- CoCl2, neutral V_Cl in a sheet, calculated in a cell of 36 atoms: PW91 net spin magnetisation per cell 35 μ_B, highest spin magnetic moment among all atomic sites 2.508 μ_B
- (110) MgAg2Cd surface in Fm-3m, film 9.3 angstroms in thickness: PBEsol mean nearest-neighbour (NN) spacing 2.835 angstrom, vertical distance between the film's topmost and bottommost nuclei 7.454 angstrom, shortest interatomic distance d_min 2.824 angstrom